Computed values

F(ads) on bare Cu(111), atomic adsorption, at an adsorbate coverage of 1.14 per square nanometre by rev-vdW-DF2 => shortest bond from adsorbate F to surface Cu 2.08 Å